Calculated properties

According to r2SCAN+D3(BJ)+SOC, RuZr$_{3}$ (Immm) has a ΔE$_{f}$ of -0.34 eV per atom.

According to vdW-DF-cx, LiPtSiY (F$\bar{4}$3m) has a ΔE$_{f}$ of -0.85 eV per atom.